Crystal	Symmetry	Case	Method	Result
Mg4As2O	I4/mmm, No. 139	-	MACE-MPA-0 (machine-learned potential)	volume 16.7 Å³/atom
TiNiSi	Pnma	on the lattice of TiPtSi	DFT (PBEsol)	mean distance to the nearest neighbour 2.476 Å; mean distance from the Ni site to its 12 nearest neighbours 2.719 Å